compound	case	functional	remark	result
perovskite SrTiO3 with 1 Ti replaced by Hf in a supercell of 8 formula units	stress-free, space group R3, pseudocubic axes a ≤ b ≤ c	r2SCAN+rVV10	not checked against measurements; omits the quantum motion that keeps real SrTiO3 non-polar; includes local shifts around the defects	avg. Ti polar shift ∥ a 0.060 Å; average Ti polar off-centering along b 0.060 Å; mean Ti polar displacement along the c axis 0.060 Å
RuAl(110) (clean surface)	reacted MoO2Cl2 (split into Cl2MoO (on Al and Ru) and O (on Al and Ru)), at a coverage of 1.00/nm²	r2SCAN on r2SCAN+rVV10 geometries	other products may be lower	WF after adsorption 5.18 eV
Si4O5N2 glass	reaction Si-N + NH3 → Si-NH2 + H-N of one molecule with one Si-N bond, single site selected for low E_TS, d(Si–N) = 1.81 Å, attacked Si bonded to 2 O + 2 N, leaving N to 3 Si, ∠Si–N–Si = 86° and 150° from this bond	PBE0-D3(BJ) on r2SCAN+rVV10 geometries	barely checked against measurements; a learned potential made the glass; probably about 0.2 eV too low, to judge by coupled cluster on molecules	energy of the activated complex relative to the free gas and the bare glass 0.08 eV
zinc-blende SiC (3C, F-43m) with 3.7% As substitution on the C sublattice (1.8×10²¹ dopants/cm³)	neutral dopants arranged periodically, fixed undoped r2SCAN cell, without spin-orbit interaction	r2SCAN	not checked against measurements	ε_F − ε_c for the undoped host with a jellium background at matched electron concentration 0.712 eV